With DFT-PBEsol, we obtain for tetragonal Au₂NiMo [P4mm, no. 99] a ΔH_f of 0.0 eV/atom.
Calculations on ScZrZn2 [Cmcm] with BEEF-vdW (remark: doubtful: it includes the strain energy of another functional's geometry) yield a ΔH_f of -0.3 eV/atom.
With DFT-PBEsol, we obtain for orthorhombic In₃Ir [Cmcm, no. 63] a ΔH_f of -0.2 eV/atom.
With PET-MAD-S 1.6 (machine-learned potential), we obtain for monoclinic Pd₈SbSe₂ [C2/m, no. 12] a ΔH_f of -0.3 eV/atom.
With DFT-PBEsol, we obtain for RbK2P [Fm-3m] a ΔH_f of -0.2 eV/atom.
Calculations on a sheet of Hf3Zr2S9Te [Cm] (1 layer) with TM (remark: doubtful: it includes the strain energy of another functional's geometry) yield a ΔH_f of -1.6 eV/atom.
With hybrid DFT (HSE06), we obtain for PdAu2Sn6 [C2/m] (remark: doubtful: it includes the strain energy of another functional's geometry) a ΔH_f of -0.1 eV/atom.
With DFT-PBEsol, we obtain for CaAg4ZnGa2 [R-3m] a ΔH_f of -0.2 eV/atom.